compound & symmetry & case & functional & result \\
\hline
SnMgAsP & I2$_{1}$2$_{1}$2$_{1}$, #24 & As vacancy, optimal growth conditions for forming the defect & r²SCAN+rVV10 with HSE06 band edges & E$_{form}$ at the VBM (q = +3) 1.74 eV; E$_{form}$ at the VBM (q = +1) 1.28 eV; E$_{form}$ at the VBM (q = 0) 1.87 eV; E$_{form}$ at the VBM (q = -1) 2.73 eV \\
Fe5B6 & Cmmm & (001) surface, ending in Fe2B4 over Fe3B2 & r2SCAN meta-GGA & work function Φ 4.9 eV \\